Li2MgGeO4 (lithium magnesium germanate) in C2/m, No. 12
functional: SevenNet-l3i5 (machine-learned potential)
lowest optical-branch frequency at the BZ center (negative for an imaginary mode): 190.9 cm⁻¹

Hf2BiKO6 in P4/mmm, No. 123
functional: MACE-MPA-0 (machine-learned potential)
Voigt–Reuss–Hill shear modulus: 64.72 GPa
isotropic Young's modulus in the Voigt–Reuss–Hill (VRH) scheme: 171.9 GPa
elastic stiffness constant C11: 289.4 GPa
elastic stiffness constant C12: 88.77 GPa
elastic stiffness constant C13: 103.0 GPa
elastic stiffness constant C33: 340.9 GPa